DFT results

crystal  space group  case  theory  remark  mean distance from the Sb site to its first shell of neighbours [Å]
Al1 B1 Ga1 In1 Sb4  Pm, no. 6  -  DFT-r2SCAN  -  2.577
Al1 As1 B3 Sb3  Pm, no. 6  -  DFT-r2SCAN  -  2.338
As1 Sb3 Se2 Te4  Cm, no. 8  -  r2SCAN+D3(BJ)  -  2.970
Sb3Al2AsN2P2  Cm  on the lattice of In3Al2AsN2P2  DFT-PBEsol  doubtful: the result may have an error that comes from the set-up or the analysis  2.464